amorphous In-Ga oxide (In:Ga = 3:1), In atom (bonded to 5 O; to 6 O without the defect; 2.40 Å from the defect) at interstitial H (charge +1; as a hydroxyl; nearest metals In at 2.4 Å, Ga at 2.7 Å, In at 2.7 Å, In at 2.8 Å and In at 2.9 Å); HSE06 on r²SCAN geometries (remark: such values missed their lab check, which had only other elements; a learned potential made the glass); quadrupole coupling C_Q of ¹¹⁵In: -179 MHz
amorphous ternary oxide containing indium and zinc in a mole ratio of 1 to 2, O atom (bonded to 3 In and 1 Zn; 3.07 Å from the defect) at interstitial H (charge -1; as H on metal; nearest metals In at 1.9 Å, In at 1.9 Å, In at 3.1 Å, Zn at 3.1 Å and Zn at 3.2 Å); r2SCAN (remark: not checked against measurements; a learned potential made the glass; usually not the lowest form at this charge; without the cell's charged background, about 0.2 eV higher per unit of positive charge; with the core hole its sign may differ); initial-state O 1s binding-energy shift (relative to its element's mean in the defect-free film): 0.06 eV; initial-state O 1s binding-energy shift (relative to the same atom without the defect): -0.13 eV
amorphous Ga2O3, O atom (neighbours Ga at 1.86 Å (which has 4 O), Ga at 1.87 Å (4 O), Ga at 1.89 Å (5 O)), defect-free, quenched sample 1, 1 eV broadening, energy scale calibrated to ZnO's measured peak; r²SCAN with a full core hole (remark: not checked against measurements; a learned potential made the glass); peak cross-section of the O K-edge absorption (the only peak): 1.14 Mb
F at the Σ9 (221)[1-10] symmetric tilt boundary in face-centred cubic Rh, solute in place of Rh, solute density per area 4.62 nm⁻²; r2SCAN (remark: the solute changed the boundary's structure); shortest F-Rh distance: 2.14 Å; shortest F-F distance: 2.69 Å; Bader charge of the F solute: -0.67 e; expansion normal to the boundary, relative to the clean one: -0.13 Å
glassy InGaZnO4, In atom (neighbours O at 2.07, 2.23, 2.23, 2.23 and 2.25 Å; H at 1.87 Å; nearest metal Ga at 3.02 Å; 1.87 Å from the defect) at interstitial H (charge -1; as H on metal; nearest metals Ga at 1.9 Å, In at 1.9 Å, Ga at 3.2 Å, Ga at 3.2 Å and Ga at 3.4 Å); HSE06 on r²SCAN geometries (remark: such values missed their lab check, which had only other elements; a learned potential made the glass; usually not the lowest form at this charge; includes a lasting rearrangement of the glass); quadrupole coupling C_Q of ¹¹⁵In: 181 MHz; field-gradient asymmetry η: 0.23
amorphous Ta2O5 surface with an OH density of 4.7 nm⁻², reaction O-H* + MoO2Cl2 → O-MoOCl2(OH)* at a full inhibitor layer of aniline (bound by aniline + OH* → C6H6N* + H2O; 3.9 per nm²), less one molecule per cell,, cell footprint 1.27 nm², gas pressure set to 10 Pa; transition-state theory on HSE06-D3(BJ)//r²SCAN+rVV10 (remark: not checked against measurements; an unconfirmed saddle; one patch of a glass that a learned potential made; the slab has a lower form; with estimated vibrations); log10 of the rate constant of the reaction from the adsorbed state in s⁻¹ (400 °C): 3.8
vacant O site near the boundary between non-crystalline HfO2 and non-crystalline SiO2, 1.2 Å into the amorphous HfO2 from interface 1, total charge +1, reaction: H in the O vacancy → the vacancy + H on a nearby anion; r²SCAN + transition-state theory with a kT/h prefactor (remark: one path at one site in one model; not checked against measurements); log10 of the zero-point-corrected forward rate per second (at 125 °C): -26.1; log10 of the zero-point-corrected forward rate per second (at 400 °C): -9.9
polar orthorhombic (Pca21) HfO2 with Yb on 6.25% of the cation sites and compensating vacancies on 1.56% of the O sites, stress-free, one quasi-random Hf30Yb2O63 cell, uniform polarization reversal with the polar and spacer layers swapping roles; PBEsol (remark: not checked against measurements); energy of the reversed state relative to the start, with the dopants left in place: 14.8 meV per formula unit; spontaneous polarization (half the charge switched along c): 49.7 μC/cm²